DFT results

Q: What does HSE06@PBE give for Cd2ZnF6 (Immm)?
A: The theoretical band gap is 5.06 eV.

Task: estimate the r2SCAN+D3(BJ)-ATM result for Ca₄GeN₄ (P2₁/c) ((010) biaxial strain, ε = -1.5%).
Answer: mean electron mass 0.39 electron masses

Task: estimate the PBE+U result for EuCrPb₃ (Pbcm).
Answer: energy of formation 0.08 eV per atom

Q: What does LDA give for CuZnF₄ (Cmmm)?
A: The net moment is 0.17 μB per atom.